{"formula": "Mg₂AgGa₃", "sg": "Pmm2", "xc": "r²SCAN", "absorptive part of the interband relative permittivity at 3 eV": 10, "absorptive part of the interband relative permittivity at 5 eV": 2.8}
{"formula": "ScMg₃Pd₄", "sg": "P4/mmm", "xc": "r²SCAN", "absorptive part of the interband relative permittivity at 0.5 eV": 121, "absorptive part of the interband relative permittivity at 0.75 eV": 51, "absorptive part of the interband relative permittivity at 1 eV": 23, "absorptive part of the interband relative permittivity at 1.25 eV": 16, "absorptive part of the interband relative permittivity at 1.5 eV": 12, "absorptive part of the interband relative permittivity at 2 eV": 10}
{"formula": "Hf₄CuInN₂", "sg": "P6̄m2", "xc": "r²SCAN", "absorptive part of the interband relative permittivity at 0.5 eV": 39, "absorptive part of the interband relative permittivity at 0.75 eV": 25, "absorptive part of the interband relative permittivity at 1 eV": 29, "absorptive part of the interband relative permittivity at 1.25 eV": 39, "absorptive part of the interband relative permittivity at 1.5 eV": 34, "absorptive part of the interband relative permittivity at 2 eV": 17}
{"formula": "Mg₂InAl", "sg": "P4/mmm", "xc": "r²SCAN", "absorptive part of the interband relative permittivity at 3 eV": 6.2, "absorptive part of the interband relative permittivity at 5 eV": 1.3}
{"formula": "Zn₂Pt₂O₇", "sg": "Fd3̄m", "xc": "r²SCAN", "absorptive part of the interband relative permittivity at 0.5 eV": 19, "absorptive part of the interband relative permittivity at 0.75 eV": 12, "absorptive part of the interband relative permittivity at 1 eV": 5.0, "absorptive part of the interband relative permittivity at 1.25 eV": 5.0, "absorptive part of the interband relative permittivity at 1.5 eV": 3.2, "absorptive part of the interband relative permittivity at 2 eV": 2.3}
{"formula": "La5CuZn4", "sg": "P4/mmm", "xc": "r²SCAN", "absorptive part of the interband relative permittivity at 0.5 eV": 44, "absorptive part of the interband relative permittivity at 0.75 eV": 29, "absorptive part of the interband relative permittivity at 1 eV": 27, "absorptive part of the interband relative permittivity at 1.25 eV": 29, "absorptive part of the interband relative permittivity at 1.5 eV": 27, "absorptive part of the interband relative permittivity at 2 eV": 20}
{"formula": "LaAsSe", "sg": "P2₁/m", "xc": "r²SCAN+rVV10", "absorptive part of the interband relative permittivity at 3 eV": 9.2, "absorptive part of the interband relative permittivity at 5 eV": 11}
{"formula": "Ta₂NbSe₆", "sg": "C2/m", "xc": "r²SCAN+rVV10", "absorptive part of the interband relative permittivity at 3 eV": 3.5, "absorptive part of the interband relative permittivity at 5 eV": 10}
{"formula": "Y₅Ag₂Si₂", "sg": "Cmce", "xc": "r²SCAN", "absorptive part of the interband relative permittivity at 0.5 eV": 63, "absorptive part of the interband relative permittivity at 0.75 eV": 41, "absorptive part of the interband relative permittivity at 1 eV": 27, "absorptive part of the interband relative permittivity at 1.25 eV": 18, "absorptive part of the interband relative permittivity at 1.5 eV": 14, "absorptive part of the interband relative permittivity at 2 eV": 14}
{"formula": "Y₃Ag", "sg": "Immm", "xc": "r²SCAN", "absorptive part of the interband relative permittivity at 3 eV": 8.3, "absorptive part of the interband relative permittivity at 5 eV": 4.3}
{"formula": "Au₂RhIn", "sg": "I4̄m2", "xc": "r²SCAN", "absorptive part of the interband relative permittivity at 0.5 eV": 30, "absorptive part of the interband relative permittivity at 0.75 eV": 22, "absorptive part of the interband relative permittivity at 1 eV": 20, "absorptive part of the interband relative permittivity at 1.25 eV": 20, "absorptive part of the interband relative permittivity at 1.5 eV": 18, "absorptive part of the interband relative permittivity at 2 eV": 15}
{"formula": "Sc₂MgAu₂", "sg": "P4/mbm", "xc": "r²SCAN", "absorptive part of the interband relative permittivity at 3 eV": 6.8, "absorptive part of the interband relative permittivity at 5 eV": 8.7}
{"formula": "ZrSnSb", "sg": "Fddd", "xc": "r²SCAN", "absorptive part of the interband relative permittivity at 3 eV": 18, "absorptive part of the interband relative permittivity at 5 eV": 11}
{"formula": "SnGeSe₃", "sg": "P3̄1m", "xc": "r²SCAN+rVV10", "absorptive part of the interband relative permittivity at 3 eV": 10, "absorptive part of the interband relative permittivity at 5 eV": 12}
{"formula": "hcp Tc", "sg": "P63/mmc", "xc": "r²SCAN", "absorptive part of the interband relative permittivity at 0.5 eV": 101, "absorptive part of the interband relative permittivity at 0.75 eV": 76, "absorptive part of the interband relative permittivity at 1 eV": 49, "absorptive part of the interband relative permittivity at 1.25 eV": 37, "absorptive part of the interband relative permittivity at 1.5 eV": 35, "absorptive part of the interband relative permittivity at 2 eV": 38}
{"formula": "LaScAu", "sg": "P4/nmm", "xc": "r²SCAN", "absorptive part of the interband relative permittivity at 3 eV": 11, "absorptive part of the interband relative permittivity at 5 eV": 5.2}
{"formula": "CaCuSb", "sg": "P-6m2", "xc": "r²SCAN", "absorptive part of the interband relative permittivity at 3 eV": 10, "absorptive part of the interband relative permittivity at 5 eV": 6.8}
{"formula": "LaPt₂Au₄", "sg": "I4/mmm", "xc": "r²SCAN", "absorptive part of the interband relative permittivity at 0.5 eV": 34, "absorptive part of the interband relative permittivity at 0.75 eV": 41, "absorptive part of the interband relative permittivity at 1 eV": 44, "absorptive part of the interband relative permittivity at 1.25 eV": 38, "absorptive part of the interband relative permittivity at 1.5 eV": 25, "absorptive part of the interband relative permittivity at 2 eV": 15}
{"formula": "MgTiRhZn", "sg": "F4̄3m", "xc": "r²SCAN", "absorptive part of the interband relative permittivity at 3 eV": 12, "absorptive part of the interband relative permittivity at 5 eV": 6.2}
{"formula": "La2Pt3Ga4Sn", "sg": "P-4m2", "xc": "r²SCAN", "absorptive part of the interband relative permittivity at 3 eV": 11, "absorptive part of the interband relative permittivity at 5 eV": 8.8}
{"formula": "Hf₆RuIn₂", "sg": "P6̄2m", "xc": "r²SCAN", "absorptive part of the interband relative permittivity at 0.5 eV": 58, "absorptive part of the interband relative permittivity at 0.75 eV": 41, "absorptive part of the interband relative permittivity at 1 eV": 29, "absorptive part of the interband relative permittivity at 1.25 eV": 24, "absorptive part of the interband relative permittivity at 1.5 eV": 19, "absorptive part of the interband relative permittivity at 2 eV": 16}
{"formula": "PuSi2", "sg": "I41/amd", "xc": "r²SCAN", "absorptive part of the interband relative permittivity at 0.5 eV": 62, "absorptive part of the interband relative permittivity at 0.75 eV": 41, "absorptive part of the interband relative permittivity at 1 eV": 35, "absorptive part of the interband relative permittivity at 1.25 eV": 33, "absorptive part of the interband relative permittivity at 1.5 eV": 33, "absorptive part of the interband relative permittivity at 2 eV": 24}
{"formula": "Tc2C", "sg": "P63/mmc", "xc": "r²SCAN", "absorptive part of the interband relative permittivity at 3 eV": 32, "absorptive part of the interband relative permittivity at 5 eV": 14}
{"formula": "MnFeSi₄", "sg": "P4/mmm", "xc": "r²SCAN", "absorptive part of the interband relative permittivity at 3 eV": 12, "absorptive part of the interband relative permittivity at 5 eV": 19}
{"formula": "Mg₂Pd₉Te", "sg": "P4/mmm", "xc": "r²SCAN", "absorptive part of the interband relative permittivity at 3 eV": 12, "absorptive part of the interband relative permittivity at 5 eV": 5.0}
{"formula": "Er₃Ni₆Al₂", "sg": "Im3̄m", "xc": "r²SCAN", "absorptive part of the interband relative permittivity at 0.5 eV": 87, "absorptive part of the interband relative permittivity at 0.75 eV": 65, "absorptive part of the interband relative permittivity at 1 eV": 36, "absorptive part of the interband relative permittivity at 1.25 eV": 25, "absorptive part of the interband relative permittivity at 1.5 eV": 24, "absorptive part of the interband relative permittivity at 2 eV": 31}
{"formula": "δ′-dititanium nitride", "xc": "r²SCAN", "absorptive part of the interband relative permittivity at 0.5 eV": 38, "absorptive part of the interband relative permittivity at 0.75 eV": 41, "absorptive part of the interband relative permittivity at 1 eV": 38, "absorptive part of the interband relative permittivity at 1.25 eV": 31, "absorptive part of the interband relative permittivity at 1.5 eV": 28, "absorptive part of the interband relative permittivity at 2 eV": 20}
{"formula": "La₂Sc₃", "sg": "R3̄m", "xc": "r²SCAN", "absorptive part of the interband relative permittivity at 0.5 eV": 86, "absorptive part of the interband relative permittivity at 0.75 eV": 68, "absorptive part of the interband relative permittivity at 1 eV": 52, "absorptive part of the interband relative permittivity at 1.25 eV": 42, "absorptive part of the interband relative permittivity at 1.5 eV": 36, "absorptive part of the interband relative permittivity at 2 eV": 21}
{"formula": "AgAuZn6", "sg": "P-6m2", "xc": "r²SCAN", "absorptive part of the interband relative permittivity at 0.5 eV": 50, "absorptive part of the interband relative permittivity at 0.75 eV": 17, "absorptive part of the interband relative permittivity at 1 eV": 12, "absorptive part of the interband relative permittivity at 1.25 eV": 8.4, "absorptive part of the interband relative permittivity at 1.5 eV": 7.1, "absorptive part of the interband relative permittivity at 2 eV": 28}
{"formula": "Ru₂MnGa", "sg": "P4/mmm", "xc": "r²SCAN", "absorptive part of the interband relative permittivity at 0.5 eV": 32, "absorptive part of the interband relative permittivity at 0.75 eV": 46, "absorptive part of the interband relative permittivity at 1 eV": 42, "absorptive part of the interband relative permittivity at 1.25 eV": 45, "absorptive part of the interband relative permittivity at 1.5 eV": 37, "absorptive part of the interband relative permittivity at 2 eV": 26}
{"formula": "Y₂CuAgGa₂", "sg": "P3m1", "xc": "r²SCAN", "absorptive part of the interband relative permittivity at 0.5 eV": 52, "absorptive part of the interband relative permittivity at 0.75 eV": 60, "absorptive part of the interband relative permittivity at 1 eV": 35, "absorptive part of the interband relative permittivity at 1.25 eV": 21, "absorptive part of the interband relative permittivity at 1.5 eV": 17, "absorptive part of the interband relative permittivity at 2 eV": 14}
{"formula": "MoCr₃N", "sg": "Pm3̄m", "xc": "r²SCAN", "absorptive part of the interband relative permittivity at 3 eV": 23, "absorptive part of the interband relative permittivity at 5 eV": 11}